At the r2SCAN+rVV10//rev-vdW-DF2 level, AlHI* ⟶ AlI* + H* at the Al-terminated (110) facet of γ-phase TiAl (remark: the same calculation in rev-vdW-DF2 missed its lab check; no saddle, as the path falls straight to the products; the slab's lower magnetic state isn't used) shows a top of the proposed energy profile, referenced to the adsorbed reactant of 0.10 eV.

According to optB88-vdW//rev-vdW-DF2, the reaction Ti(NH)F* → Ti(HF)N* on N/Ti-terminated TiN(100) (remark: the same calculation in rev-vdW-DF2 missed its lab check; probably too high; no saddle, and the path may rise further; a reactant or product has no intact minimum) has a top of the proposed energy profile, referenced to the adsorbed reactant of 2.84 eV.

According to optB88-vdW//rev-vdW-DF2, SiHCH3* → SiCH3* + H* on Ni(111) (remark: the same calculation in rev-vdW-DF2 missed its lab check; a stray imaginary mode, so a lower structure may lie near; no saddle was found on the path) has a top of the proposed energy profile, referenced to the adsorbed reactant of 0.00 eV.

According to rev-vdW-DF2, splitting of Al(C2H5)F2* into AlF2* + C2H5* on the mixed aluminum/cobalt-terminated CoAl(110) surface (remark: this method missed its lab check; an earlier saddle may be higher; no saddle was found on the path) has a top of the proposed energy profile, referenced to the adsorbed reactant of 0.14 eV and a maximum energy along the proposed reaction path, relative to the gas-phase reactant of -1.62 eV.

At the r2SCAN+rVV10//rev-vdW-DF2 level, Ta(NH)Cl3* → Ta(NH)Cl2* + Cl* on the N-terminated ε-TaN(10-11) surface (remark: the same calculation in rev-vdW-DF2 missed its lab check; no saddle, as the path falls straight to the products; the top lies below the separated reactants or products) shows a top of the proposed energy profile, referenced to the adsorbed reactant of -0.02 eV.

At the optB88-vdW//rev-vdW-DF2 level, surface decomposition of AlBr2Cl* to AlBr2* + Cl* on the Al termination of Al3Ta(110) (remark: the same calculation in rev-vdW-DF2 missed its lab check; no saddle was found on the path; the top lies below the separated reactants or products) shows a top of the proposed energy profile, referenced to the adsorbed reactant of 0.34 eV and a maximum energy along the proposed reaction path, relative to the gas-phase reactant of -2.04 eV.

According to r2SCAN+rVV10//rev-vdW-DF2, the reaction Zn(Me-amd)(C2H5)* → Zn(C2H5)* + Me-amd* on Ir(111) (Me-amd: N,N'-dimethylacetamidinate) (remark: the same calculation in rev-vdW-DF2 missed its lab check; no saddle was found on the path) has a top of the proposed energy profile, referenced to the adsorbed reactant of 0.16 eV and a maximum energy along the proposed reaction path, relative to the gas-phase reactant of -3.45 eV.

According to optB88-vdW//rev-vdW-DF2, the dissociation of adsorbed SiClI into adsorbed SiI and Cl on the Ni/Si-terminated NiSi(111) surface (remark: the same calculation in rev-vdW-DF2 missed its lab check; the surface itself rearranges; a bond is so stretched that an adsorbate may be little more than its pieces; no saddle, as the path falls straight to the products; further bonds break past the saddle) has a top of the proposed energy profile, referenced to the adsorbed reactant of 0.19 eV.

At the r2SCAN+rVV10//rev-vdW-DF2 level, the bond scission of adsorbed Al(CH3)2 that gives Al(CH3)* and CH3* on the Al-terminated (110) surface of Al3Ti (remark: the same calculation in rev-vdW-DF2 missed its lab check; no saddle, as the path falls straight to the products; the top lies below the separated reactants or products) shows a top of the proposed energy profile, referenced to the adsorbed reactant of 0.00 eV.

According to optB88-vdW//rev-vdW-DF2, SiN(C(CH3)(NCH3))(CH3)* + H* formation from SiHN(C(CH3)(NCH3))(CH3)* on a (111)-oriented Rh surface (remark: the same calculation in rev-vdW-DF2 missed its lab check; no saddle, as the path falls straight to the products) has a top of the proposed energy profile, referenced to the adsorbed reactant of 0.12 eV.

At the rev-vdW-DF2 level, AlH2F* → AlHF* + H* on W(110) (remark: this method missed its lab check; no saddle, as the path falls straight to the products) shows a top of the proposed energy profile, referenced to the adsorbed reactant of 0.00 eV and a maximum energy along the proposed reaction path, relative to the gas-phase reactant of -3.29 eV.

At the rev-vdW-DF2 level, the dissociation of adsorbed CoH(PF3)4 into adsorbed Co(PF3)4 and H on the Co/Si-terminated CoSi(100) surface (remark: this method missed its lab check; no saddle was found on the path) shows a top of the proposed energy profile, referenced to the adsorbed reactant of 0.28 eV and a maximum energy along the proposed reaction path, relative to the gas-phase reactant of -0.44 eV.

According to optB88-vdW//rev-vdW-DF2, the reaction Sc(CH3NC(CH3)NCH2)* → Sc* + CH3NC(CH3)NCH2* on Al/Sc-terminated Al3Sc(111) (remark: the same calculation in rev-vdW-DF2 missed its lab check; no saddle was found on the path) has a top of the proposed energy profile, referenced to the adsorbed reactant of 1.09 eV.

At the RPBE//rev-vdW-DF2 level, the decomposition of surface-bound H2 to 2 surface-bound hydrogen atoms on Ru(10-15) already carrying 11.8 O per nm² (1.35 nm² cell) (remark: the search may have missed a lower arrangement of the layer; no saddle, and the path may rise further; the reactant is unbound in this method, so this means little) shows a top of the proposed energy profile, referenced to the adsorbed reactant of 0.12 eV.

According to optB88-vdW//rev-vdW-DF2, the reaction Mo(HF)NF* → MoNF* + HF* on Mo/N-terminated β-Mo2N(001) (remark: the same calculation in rev-vdW-DF2 missed its lab check; no saddle, as the path falls straight to the products) has a top of the proposed energy profile, referenced to the adsorbed reactant of 0.01 eV.

According to rev-vdW-DF2, the reaction Ti(Cp)* → Ti* + (Cp)* on Si-terminated C49-TiSi2(021) (axes a < c < b) (remark: this method missed its lab check; no saddle, and the path may rise further) has a top of the proposed energy profile, referenced to the adsorbed reactant of 2.37 eV.